1. GaSeBr (No. 11): rVV10 heat of formation -0.78 eV per atom
2. AlGe (No. 8): optB88-vdW (remark: doubtful: it includes the strain energy of another functional's geometry) heat of formation 0.01 eV per atom
3. Cs2CdGeS4 (I-4): MACE-MPA-0 (machine-learned potential) heat of formation -0.84 eV per atom
4. Sr2MgH6 (P-3m1): RPA@r2SCAN heat of formation -0.53 eV per atom
5. Ti2RhPtGa2 (No. 187): LDA heat of formation -0.83 eV per atom
6. KHI2 (No. 166): HSE06 heat of formation -0.85 eV per atom
7. Y2Ir3Ga (No. 166): PET-OMat-S (machine-learned potential) heat of formation -0.84 eV per atom
8. PbSi2Ge3 (No. 156): MS-B86bl heat of formation 0.21 eV per atom
9. BaHfAs2 (P63/mmc): MS-PBEl heat of formation -1.09 eV per atom
10. SrLaPt2P2 (P-3m1): r2SCAN heat of formation -1.41 eV per atom
11. NiSi (No. 194): r2SCAN heat of formation 0.03 eV per atom [lab value: NiSi (Pnma): formation enthalpy -20.6 kcal/mol (298 K)]
12. InYAuAg (F-43m): rSCAN (remark: doubtful: it includes the strain energy of another functional's geometry) heat of formation -0.62 eV per atom